First-principles data

We ran HSE06//r2SCAN+rVV10 on the reaction H(surface) + 1/2 Br2(g) → Br(surface) + 1/2 H2(g) on Si(110), with one H on each top Si atom, after replacing 7.2 H per nm² by Br (1.25 nm² cell) (remark: r2SCAN+rVV10 missed its lab check on metals; a rebuilt layer, which a real surface needn't reach) and found that its average reaction energy from zero to this coverage is -1.03 eV. We ran RPBE//r2SCAN+rVV10 on butanethiol adsorbed on pristine C54-TiSi2(001) (in-plane cell area 1.57 nm²) (remark: not checked against measurements; the slab has a lower form) and found that its adsorption energy for molecular (undissociated) adsorption, negative if favourable is -0.23 eV. We ran r2SCAN-D4//ωB97X-D3(BJ) on gaseous RuCpMe (name: (cyclopentadienyl)(methyl)ruthenium) (remark: not checked against measurements; an electronic state is unsure) and found that its EA_v is 0.28 eV. When the gas-phase dissociative ionization e⁻ + SiMe3(dmae) → SiMe2(dmae)⁺ + CH3 + 2 e⁻ (dmae: 2-dimethylaminoethoxo) is calculated with r2SCAN-D4//ωB97X-D3(BJ) (remark: not checked against measurements), the thermochemical threshold E_th(0 K) is 7.56 eV. We ran B2GP-PLYP-D3(BJ)//ωB97X-D3(BJ) on the gas-phase dissociative ionization e⁻ + AlMe(nPr) → AlMe⁺ + nPr + 2 e⁻ (remark: not checked against measurements) and found that its thermochemical threshold E_th(0 K) is 9.31 eV. When *CH3OH + *F → *CH3O + *HF on Mo(110) is calculated with harmonic transition-state theory on optB88-vdW//rev-vdW-DF2 (remark: the same calculation in rev-vdW-DF2 missed its lab check on barriers), the log10 of the reverse rate constant in s⁻¹ at 300 °C, per site at unit coverages is 9.8. When an inhibitor layer of HCOOH (bound by HCOOH + OH* → CHO2* + H2O) on a-SiO2 slab with 4.1 surface OH per nm² (in-plane cell area 1.45 nm²) is calculated with r2SCAN+rVV10 (remark: this method missed its lab check on layers' densities and losses; one patch of a glass that a learned potential made; the full layer is unfavourable at 200 °C and 100 Pa; the slab has a lower form), the saturation uptake per unit area, until sites run out or further molecules gain over 0.6 eV less than the first is 4.1 molecules per nm². When (Al, Sb) co-doped rutile TiO2 with 2 Al and 2 Sb on Ti sites in 8 formula units (lowest arrangement found, stress-free, space group Cmmm, the ideal rutile cell's axes a ≤ b) is calculated with LDA (remark: the same calculation in r2SCAN+rVV10 missed its lab check; undoped rutile TiO2 comes out much too soft), the a-axis soft-mode frequency is 200 1/cm, the ω_soft (E ∥ b) is 200 1/cm, the c-axis soft-mode frequency is 137 1/cm, the soft-mode fraction of the ionic dielectric tensor component ε_ion,aa is 0.16, the relative weight of the soft mode in the phonon part of the permittivity (E ∥ b) is 0.16 and the Δε_soft/ε_ion along c is 0.68.